Calculated properties

| Crystal | Symmetry | Case | Theory | Remark | Result |
|---|---|---|---|---|---|
| Nb2PdSi2 | Immm | +0.75% uniaxial strain along [100] | GGA-PBEsol | without LO-TO splitting | highest Γ-point phonon frequency 491 cm-1 |
| AgZn2Ga intermetallic | R3m, no. 160 | - | SOGGA | - | density of states within about 0.2 eV of the Fermi energy 0.268 states/eV per atom; avg. Fermi velocity vF 9.972 10⁵ m/s |
| sodium lithium iodide (Na4LiI5) | Immm, no. 71 | - | HSE | - | mean atomic volume 32.7 Å3/atom |
| cesium potassium gold antimonide (CsKAuSb) | P2_1/m, no. 11 | external pressure of 2 GPa | HSE | - | calculated band gap Eg 1.29 eV |